* one Nb adatom at the triangular-microfaceted B step of the Ti(0001) surface: PBEsol (remark: the same calculation in r2SCAN+rVV10 missed its lab check on metal adatoms; the program warned about an electronic state; one such structure, met by chance) adsorption energy from the free atom, once it has entered or rearranged the surface -7.405 eV
* GaP, copper substitutional on gallium (CuGa), charge 0, spin 1, about C3v symmetry, nucleus: Cu with 4 P at 2.27 to 2.32 Å, part of the defect and with the most spin: r2SCAN on HSE06 geometries (remark: transition-metal guests' couplings missed their lab check; sensitive to the k-mesh; much of the isotropic part may be the PAW potential's error; rough, as it's sensitive to the k-mesh; the orbital term is left out, and may be large) isotropic ⁶³Cu hyperfine coupling a -73.7 MHz
* NbAl$_{3}$ [I4/mmm, #139], sodium substitutional on aluminum (NaAl), the lowest of the inequivalent sites, rich limits set by the pure elements or spontaneous vacancies, ignoring other compounds: optB86b-vdW on r2SCAN geometries (remark: not checked against measurements) solution energy (Nb-rich, Na from bulk Na) 1.88 eV, solution energy (Al-rich, Na from bulk Na) 2.44 eV
* a-InGaZnO (In:Ga:Zn = 1:3:6), Ga atom (bonded to 4 O at 1.81 to 1.90 Å), defect-free, quenched sample 5: r2SCAN (remark: such values missed their lab check; a learned potential made the glass) quadrupole coupling C_Q of ⁷¹Ga -10.3 MHz, field-gradient asymmetry η 0.28
* amorphous La2Hf2O7, reaction La-O + H2O → La-OH + H-O of one molecule with one La-O bond, at one 2.42 Å bond picked for a low transition state, with the attacked La bonded to 6 O, and the leaving O to 1 Hf and 2 La at angles of 104° and 131° to the bond: r2SCAN+rVV10 (remark: not checked against measurements; a learned potential made the glass; other bonds change too; the search is unsure in glasses with a metal; the energy may include a settling of the glass) energy of the molecule beside the bond before it reacts (relative to the free gas and the empty glass) -1.04 eV
* single Ru adatom at a square-microfaceted A step of Ru(0001) whose edge has Co in every third site: transition-state theory on RPBE with PBEsol's prefactor (remark: the same calculation in r2SCAN+rVV10 missed its lab check on barriers; functionals disagree on its spin; the added element's arrangement is assumed) rate per path of descending the step by a hop (25 °C) 0.0055 s⁻¹, rate per path of descending the step by a hop (100 °C) 5.0 s⁻¹, rate per path of descending the step by a hop (250 °C) 12000 s⁻¹, rate per path of descending the step by a hop (400 °C) 900000 s⁻¹
* NbN [P-6m2, #187], silver diffusion by exchange with a vacancy, on Nb's site, paired with a vacancy of Nb: r2SCAN Bader charge of Ag (in the lowest state) 0.37 e, magnetic moment of Ag (in the lowest state) 0 μB, relaxation volume (in the lowest state) -2.7 Å³, shortest Ag-N distance (in the lowest state) 2.34 Å, shortest Ag-Nb distance (in the lowest state) 2.82 Å
* polar orthorhombic (Pca21) HfO2 with La on 6.25% of the cation sites and compensating vacancies on 1.56% of the O sites, with the dopants filling adjacent cation planes in turn, normal to the polar phase's c axis, stress-free, Hf30La2O63 cell: HSE06 mean static permittivity (at fixed strain) 21.9, static permittivity along the long axis a (at fixed strain) 19.3, static permittivity along b (at fixed strain) 23.0, static permittivity along the polar axis c (at fixed strain) 23.2
* the gas-phase ligand exchange Ti(N(CH3)2)3Cp + Zn(C2H5)2 → Ti(N(CH3)2)2(C2H5)Cp + Zn(N(CH3)2)(C2H5): r2SCAN-D4//ωB97X-D3(BJ) (remark: not checked against measurements; part of the path wasn't followed, so the barrier may be higher) transition-state enthalpy at 298 K (relative to the separated reactants, singlet path) 72.1 kJ/mol
* 4H-SiC [P6$_{3}$mc, #186], complex of a vanadium substitutional on silicon and a phosphorus substitutional on carbon, 4H polytype, charge 0, C3v symmetry: r2SCAN mean distance from P to 3 Si neighbours (for the defect's P) 2.152 Å, net spin moment 2 μB
* amorphous In-Ga-Zn oxide (In:Ga:Zn = 3:2:1), O atom (bonded to 1 In, 1 Ga and 1 Zn; 3.81 Å from the defect) at interstitial H (charge -1; as a hydroxyl; nearest metals In at 2.4 Å, Zn at 2.4 Å, In at 2.5 Å, Ga at 2.6 Å and In at 3.1 Å): r2SCAN (remark: not checked against measurements; a learned potential made the glass; metals trap two of the electrons, and in HSE06 such forms are almost never as stable as charge +1; without the cell's charged background, about 0.2 eV higher per unit of positive charge; with the core hole its sign may differ) initial-state O 1s binding-energy shift (relative to its element's mean in the defect-free film) 0.29 eV, initial-state O 1s binding-energy shift (relative to the same atom without the defect) 0.30 eV
* m-HfO$_{2}$, complex of an interstitial hydrogen atom and a barium substitutional on hafnium (H$_{\mathrm{i}}$–Ba$_{\mathrm{Hf}}$), charge -1, atom: O with 2 Hf at 1.94 to 2.05 Å and 1 Ba at 2.38 Å, 2.4 Å from the defect: PBEsol ΔSCF on r2SCAN geometries (remark: such values missed their lab check) core-level O 1s binding-energy shift (relative to the same site in the perfect crystal) -0.85 eV, core-level O 1s binding-energy shift (relative to the mean over O's sites in the perfect crystal) -1.08 eV
* InGaZnO$_{4}$ [P2/m, #10], complex of an oxygen self-interstitial and a hafnium substitutional on indium (O$_{\mathrm{i}}$–Hf$_{\mathrm{In}}$), with its cations ordered, on the In site with 6 O neighbours at a mean 2.19 Å, net spin 0 μB at charge +1 and 1 μB at charge 0, in a metastable form at charge +1: HISS (remark: one charge is never the lowest (negative U); this method missed its lab check) transition level above valence band (+1/0) 3.11 eV, transition level below conduction band (+1/0) 0.94 eV
* bare tetragonal SrTiO3(001), SrO-ended, ordered monolayer of the sulfonic acid C8H18O3S (R-SO3H → RSO3* + H*, R = octyl, H* on a surface anion): BEEF-vdW on rev-vdW-DF2 geometries (remark: not checked against measurements; a small difference, which magnifies errors) reaction energy per added molecule (on going from 2.20 to 3.30 per nm², negative if favourable) -3.1 eV, reaction energy per added molecule (on going from 3.30 to 4.95 per nm², negative if favourable) -1.4 eV
* Al$_{3}$Ta [I4/mmm, #139], complex of an aluminum vacancy defect and an interstitial nitrogen atom (Vac$_{\mathrm{Al}}$–N$_{\mathrm{i}}$), vacancy on the 4d Al site, D022 structure: r2SCAN (remark: not checked against measurements) formation energy relative to that of N's most stable site (extreme Al-rich limit, where a native defect costs no energy) 2.84 eV, formation energy relative to that of N's most stable site (extreme Ta-rich limit, where a native defect costs no energy) 0.62 eV, formation energy relative to that of N's most stable site (chemical potentials midway between their two extremes) 1.19 eV
* an α-In2Se3-type monolayer of In2Se2Te (Se-In-Te-In-Se from the bottom), in a form with sixfold metals and the middle anion off-centre, on the polar form's lattice: LDA (remark: not checked against measurements; rough, as the gap is nearly or fully closed; the gap closes away from the polar form, so it's sensitive to the k-mesh) energy relative to the polar form -95.53 meV per 5-atom cell
* amorphous InZnO_x (In/Zn = 1/1), O atom (bonded to 1 In and 3 Zn; 2.99 Å from the defect) at an O vacancy holding one H (charge +1; as H on metal; the missing O was bonded to 1 In and 2 Zn; nearest metals Zn at 1.7 Å, Zn at 1.9 Å, In at 2.2 Å, Zn at 3.3 Å and Zn at 3.5 Å): LAK on r2SCAN geometries (remark: such values missed their lab check; a learned potential made the glass) quadrupole coupling C_Q of ¹⁷O -2.10 MHz
* a-InGaZnO (In:Ga:Zn = 2:2:1), hydroxyl's O at interstitial H (charge +1): r2SCAN with a full core hole (remark: such values missed their lab check; a learned potential made the glass; some sites include a lasting rearrangement of the glass) shift of the centroid of the O K-edge absorption (relative to the same atom without the defect, mean over the 3 sites where it's bonded to 2 In and 1 Ga) 0.82 eV, shift of the centroid of the O K-edge absorption (relative to the same atom without the defect, mean over the 4 sites where it's bonded to 2 In and 1 Zn) 0.96 eV, shift of the centroid of the O K-edge absorption (relative to the same atom without the defect, mean over the 4 sites where it's bonded to 3 In) 1.06 eV, shift of the centroid of the O K-edge absorption (relative to the same atom without the defect, mean over the 5 sites where it's bonded to 1 In and 1 Ga) 1.06 eV, shift of the centroid of the O K-edge absorption (relative to the same atom without the defect, mean over the 4 sites where it's bonded to 1 In, 1 Ga and 1 Zn) 0.81 eV, shift of the centroid of the O K-edge absorption (relative to the same atom without the defect, mean over the 3 sites where it's bonded to 1 In and 1 Zn) 0.82 eV
* alpha-Al$_{2}$O$_{3}$, complex of an yttrium substitutional on aluminum and a fluorine substitutional on oxygen (YAl–FO), charge -1, atom: Y with 6 O at 2.11 to 3.01 Å and 1 F at 2.14 Å, part of the defect: PBEsol ΔSCF on r2SCAN geometries (remark: such values missed their lab check, which had only other elements) core-level Y 3d binding-energy shift (relative to Y on Al's site at charge 0) -1.13 eV
* wurtzite AlN [P63mc], Li on Al's site, net spin 1 μB at charge -1 and 0 μB at charge -2: HISS (remark: such values missed their lab check) emission width at 0 K (electron capture at charge -1) 0.65 eV, emission width at 0 K (hole capture at charge -2) 0.60 eV
* step AlH(CH$_{3}$)$_{2}$I* → AlH(CH$_{3}$)I* + CH$_{3}$* on the θ phase of CuAl$_{2}$, (101) facet, Al/Cu-terminated: rev-vdW-DF2 (remark: this method missed its lab check; a bond is so stretched that an adsorbate may be little more than its pieces; the surface itself rearranges; the barrier may be far too high, as the path may not begin at the reactant's lowest pose) activation barrier from the adsorbed reactant 0.85 eV
* monoclinic Ga$_{2}$O$_{3}$, interstitial iron atom (Fe$_{\mathrm{i}}$), charge +3, 5 unpaired electrons, no free-carrier scattering, 1e20 defects/cm³, averaged over directions: r2SCAN + T-matrix and Boltzmann transport (remark: this method missed its lab check on dopants that give free carriers; the defect's scattering is probably a little low; leaves out scattering by the defect's spin or reorientation) lattice thermal conductivity at 300 K (with only the defect's force-constant change, as if it had no mass) 12.2 W/(m K)
* bare W(110), C atom (in CH3; bonded to 3 H, and to 3 W of the surface) of the adsorbed product of the step AlMe2(OiPr) → AlMe(OiPr)* + Me*, coverage 0.88 per nm²: PBEsol ΔSCF on r2SCAN+rVV10 geometries (remark: its lab check passed, but had no case like this; the product may have lower forms) core-level C 1s binding energy (from the Fermi level, calibrated to one measured line) 284.59 eV
* bare Al(111) substrate, ordered monolayer of the phosphonic acid C11H26NO3P (R-PO(OH)2 → RPO3H* + ½ H2, R = 11-aminoundecyl), 4.15 molecules per nm², 2 per cell: r2SCAN+rVV10 on rev-vdW-DF2 geometries (remark: this kind of calculation missed its lab check; such changes were mostly too negative; a thicker slab binds a little more weakly) change in work function on coating -2.25 eV
* atomic O on the N-terminated ε-TaN(10-11) surface, the most weakly bound atom of an adsorbed layer of 9.5 O atoms/nm² (8 per cell), with the others left on the surface, most stable site: rev-vdW-DF2 (remark: the layer reconstructs the surface, and other reconstructions may be lower; metastable, as a structure with a displaced host atom lies lower) height of O above the clean surface's top atoms 0.56 Å, distance from O to the nearest Ta 1.90 Å, distance from O to the nearest other O of the layer 2.64 Å, Bader charge of O -1.06 e
* adsorbate-free Cu(111), C atom (in C11H10Co2O5; bonded to O and Co, and to Cu of the surface; C-O 1.16 Å, C-Co 1.76 Å, C-surface Cu 2.19 Å; one of 2 alike) of the adsorbed product of the step CCTBA → CO* + C11H10Co2O5* (CCTBA dissociates at its Co-C bond), coverage 1.14 per nm²: r2SCAN on r2SCAN+rVV10 geometries (remark: the product may have lower forms) Bader charge of C (ground state) 0.84 e, Bader charge of C (with the core hole, counting its charge) 0.20 e, adsorbate's gain of Bader electrons with the core hole (which overstates the charge transfer) 0.92
* perovskite-phase NaTaO$_{3}$, (110) film at +2% biaxial strain, space group Pna21, pseudocubic axes a ≤ b, single domain at 0 K and fixed strain: PBEsol (remark: the same calculation in r2SCAN+rVV10 missed its lab check; functionals disagree on how polar it is; the cell is polar, so this may be a frozen ferroelectric's response; the soft mode is very sensitive to the pseudopotentials) permittivity between fields of ±1 MV/cm (normal to the film) 117, polarization induced by 1 MV/cm (normal to the film) 10.26 μC/cm², energy density stored at 1 MV/cm (normal to the film) 4.93 J/cm³
* short-circuited TiN(111)/wz-Al$_{0.67}$Sc$_{0.33}$N(0001)/TiN(111) heterostructure with each electrode terminated by its Ti plane, 8 cation planes thick, ordered alloy with zigzag chains of the rarer cation, rock-salt TiN strained to fit the film, single domain, with 1/3 O added for each outermost cation at its top interface, polarized toward the top interface: RPBE on r2SCAN+rVV10 geometries (remark: not checked against measurements; the electrode is strained by up to 5.6%) out-of-plane electric field in the film (negative if it opposes the polarization) 4.8 MV/cm
* hydroxylated α-cristobalite SiO$_{2}$(101) (4.9 OH/nm², single silanols), etch step (*NH)2(*O)SiF + CH3F(g) → (*NH)2SiF2 + *OCH3 (CH3F breaking the Si-O back bond; NH in place of two of the site's O neighbours), 1.63 nm² cell: r2SCAN+rVV10 zero-point correction to the reaction energy (from the separated reactants to the product) 0.10 eV
* Ta on W's site in amorphous W64B20N16, mean over sites: PBEsol on r2SCAN geometries (remark: not checked against measurements; a learned potential made the glass) substitution energy (against bulk Ta and bulk W) -0.51 eV
* RhCl3* → RhCl2* + Cl* on Rh(111) precovered with 7.0 CH3/nm², 1.01 nm² surface supercell: RPBE//rev-vdW-DF2 (remark: the saddle has no imaginary mode on a rigid slab) activation barrier from the adsorbed reactant 0.54 eV, energy of the transition state relative to the gas-phase reactant -0.80 eV
* hydrolytic cleavage of the Ge–O bond in a Ge(OH)$_{3}$-OSiH$_{3}$ cluster representing the oxide of SiGe in water, 1 further explicit water, in pure water, associative path: ωB97M-V/SMD//B3LYP-D4 (remark: this method missed its lab check) Gibbs energy barrier at 25 °C (largest rise from the reactants or any minimum reached first) 79.1 kJ/mol, log10 of the Eyring rate per bond in s⁻¹ (25 °C, in pure water) -1.1